DFT results

Q: What does HISS give for an O vacancy near the interface of Al2O3 on In-terminated InAs(001) (1.1 Å into the amorphous Al2O3 from interface 2, the lower cation-terminated (001) face of InAs against Al2O3, at a site bonded to 2 Al + 1 In) (remark: one site in one model; one charge is only metastable; not converged with the cell's size; a lower structure may be missing; the same calculation in HSE06 missed its lab check)?
A: The defect transition level (+2/+1) above E$_{V}$ of InAs is 1.22 eV and the defect transition level (+2/0) above E$_{V}$ of InAs is 0.92 eV.